First-principles data

- PaNaCsCl6 (P-31c): r2SCAN+rVV10 formation enthalpy -2.29 eV per atom
- C9H13Cl2CoNS2 (P-1): r2SCAN+rVV10 C 2p orbital occupancy per atom 2.8, centre of gravity of the occupied C 2p states with respect to the top of the valence band -5.84 eV, S 3p orbital occupancy per atom 3.9, centre of gravity of the occupied S 3p states with respect to the top of the valence band -3.63 eV, Cl 3p orbital occupancy per atom 5.7, centre of gravity of the occupied Cl 3p states with respect to the top of the valence band -2.33 eV